First-principles data

Co3Ge [Cmcm] was studied in r²SCAN, where its volume-specific absorption cross-section σ_abs/V of a small sphere in H₂O (400–700 nm) equals 16 μm²/μm³ and its volume-specific absorption cross-section σ_abs/V of a small sphere in H₂O (700–1350 nm) equals 5.7 μm²/μm³. monoclinic C9H6N2O3 [P21/c] was studied in HSE06, where its theoretical bandgap energy equals 3.02 eV. Within r²SCAN+rVV10, monoclinic lead tin bromide (Pb5SnBr12) [C2/m] is found to have a formation energy of -0.97 eV per atom. Within r²SCAN, hexagonal Mg5Pt intermetallic [P-62m] is found to have an elastic stiffness constant C11 of 87.2 GPa, an elastic stiffness constant C12 of 55.5 GPa, an elastic stiffness constant C13 of 39.5 GPa, an elastic stiffness constant C33 of 135 GPa and an elastic stiffness constant C44 of 34.2 GPa.